Cs5Ag2PO4 (P-42m), carriers: holes by HSE06 with spin-orbit coupling where it matters, at 300 K -> density-of-states mass of the holes in HSE06 0.76 mₑ
CoNiPt (P3112) by r²SCAN -> largest atomic moment 2.11 μB, magnetisation 0.96 T, size of the spin polarisation at Fermi level 64 %, lead of parallel spins over the best other order 91 meV per magnetic atom
AgCuZnSiTe4 (I-4), temperature: 300 by Boltzmann equation in r2SCAN+rVV10 -> mean lattice thermal conductivity at 300 K by the Boltzmann equation in r2SCAN 3.30 W/(m K), lattice thermal conductivity in its worst direction at 300 K by the Boltzmann equation in r2SCAN 3.14 W/(m K), ratio of the best direction's lattice thermal conductivity to the worst's at 300 K by the Boltzmann equation in r2SCAN 1.07, mean width of the phonons, as a share of their frequency, at 300 K by the Boltzmann equation in r2SCAN 1.84 %, share of the lattice thermal conductivity that is tunnelling between modes at 300 K by the Boltzmann equation in r2SCAN 2.76 %
GeSi7C8 (P-3m1) by TASK -> calculated excess of the least direct gap over the band gap in TASK 1.62 eV
Li3MgV4Co5Ge5 (Imm2) by HSE06 -> calculated least direct gap 1.16 eV
Cu2GaO4(0001) surface (R-3m) by r²SCAN -> work function 6.06 eV
La4In3 (I4/mmm) by r²SCAN -> density 6.60 g/cm³, energy above competing phases 49 meV/atom, cohesive energy 3.82 eV/atom, states at Fermi level 0.56 per eV per atom
Ti3SnO8 (C2/m) by B3LYP, of the electrons alone, at long wavelengths -> birefringence 0.531, refractive index 2.047